Computed values

We ran PET-OMAD-S (machine-learned potential) on GaAl7 (R-3m) and found that its formation energy is 0.01 eV per atom.